LDA (VWN) gives a sheet of HfVTe4 (P2/m) (2 layers) a calculated band gap of 0.0 eV. DFT-PBE predicts that AuNi (R3̄m, #166) has a lattice constant a of 2.811 Å, a lattice constant c of 12.87 Å, a density of 14.46 g/cm³, a mean distance to the nearest neighbour of 2.690 Å and a shortest distance between two atoms of 2.690 Å. SevenNet-0 (machine-learned potential) gives N substituting for C (N_C) (next to 3 Nb and 3 Ta) in C₅HfNb₂Ta₂ (Cm, #8) (1-in-15 replacement) a substitution energy of -1.0 eV. rSCAN predicts that a (110) film of AlN (~11 Å thick) has an electron affinity of 2.8 eV.